First-principles data

[OFR2] trigonal Pd2AuTe6 (space group P-31m, No. 162), P-31m order with 33% unlike pairs (remark: doubtful: it includes the strain energy of another functional's geometry): energy relative to the P-31m order with 67% unlike pairs = 6.189 meV/atom
[r²SCAN] trigonal Li2WF6 (space group P312, No. 149): energy relative to the P-31m order with 67% unlike pairs = 40.86 meV/atom
[LDA] trigonal Ca2PbCl6 (space group P-31c, No. 163) (remark: doubtful: it includes the strain energy of another functional's geometry): energy relative to the P-31m order with 67% unlike pairs = -0.662 meV/atom